Computed values

Within Boltzmann equation in r2SCAN, with Al's mass set to 69.7, AlGeO3 (P-31m) (temperature: 300, mass of: Al, mass: 69.7) is found to have a share of κ_lat due to interband phonon tunnelling at room temperature (r2SCAN, Boltzmann equation, mass substitution on one element) of 1.00 %, a relative weight of four-phonon processes in the scattering of heat-conducting phonons at room temperature after changing the mass of one atomic species (r2SCAN Boltzmann transport) of 2.0 %, a κ-weighted median phonon MFP at room temperature with mass substitution on one element (Boltzmann transport, r2SCAN meta-GGA) of 233.4 nm, a κ_ph,a (300 K, r2SCAN BTE, modified mass for one atomic species) of 47.36 W/mK, a b-direction κ_ph at room temperature from the Peierls–Boltzmann equation at the r²SCAN level, with one element assigned a different atomic mass of 47.36 W/mK and a c-axis lattice thermal conductivity at room temperature from the Boltzmann transport equation in r2SCAN with the atomic mass of one element altered of 26.03 W/mK. Al2TeSe4 (I4/m) was studied in AMSET without the carriers' screening of phonons (r2SCAN's bands fitted to HSE06's, with spin-orbit coupling), where its AMSET electron drift mobility at room temperature equals 26 cm²/(V s), its n-type PF_max at room temperature calculated with AMSET equals 7.2 μW/(cm K²), its thermoelectric power from AMSET for 10¹⁹ electrons/cm³ at room temperature equals -261 uV/K, its maximum n-type thermoelectric figure of merit at room temperature for an assumed κ_L equals 0.14, its AMSET electron mobility along the second-best axis at room temperature equals 30 cm²/(V s) and its Fröhlich scattering rate for electrons in the pristine material at room temperature equals 74.7 per ps.